Simulation summary

Q: What does PET-OMAD-S+D3(BJ) (machine-learned potential) give for SnGe5C6 (space group P31m, #157)?
A: The K0 is 175 GPa.

Task: estimate the PET-OMat-S+D3(BJ) (machine-learned potential) result for ordered SnS0.8Se1.2 (space group P-3m1, #164).
Answer: K0 31 GPa

Task: estimate the MACE-MPA-0 (machine-learned potential) result for MgCdSn2O6 (space group Cm, #8).
Answer: K0 66 GPa

Q: What does MACE-MPA-0 (machine-learned potential) give for ZnSiO3 (space group C2/m)?
A: The K0 is 166 GPa.
When ZnSiO3 (high-pressure P21/c clinopyroxene) is measured, the bulk modulus is 68 GPa (K0 of high-pressure phase).

Task: estimate the MACE-MPA-0 (machine-learned potential) result for InAlO3 (space group Cc).
Answer: K0 83 GPa

Q: What does SevenNet-0 (machine-learned potential) give for ordered InTe0.5S0.5 (space group Pmn2_1, #31)?
A: The K0 is 29 GPa.

Task: estimate the GFN1-xTB (tight binding) result for Sn2Ge3Si3 (space group P3m1).
Answer: K0 69 GPa

Q: What does PBEsol give for SnSi5C6 (space group Cm, #8)?
A: The K0 is 204 GPa.

Task: estimate the PBEsol result for CrMo3C2N2 (space group P-6m2, #187).
Answer: K0 372 GPa

Q: What does PET-OMAD-S+D3(BJ) (machine-learned potential) give for MgCdCl4 (space group C2/m)?
A: The K0 is 25 GPa.

Task: estimate the PET-OMat-S (machine-learned potential) result for Ta4Nb2CN5 (space group Pm, #6).
Answer: K0 297 GPa

Task: estimate the PBEsol result for zinc-blende GaSb.
Answer: K0 51 GPa
When it is measured, the bulk modulus is 56.5 GPa.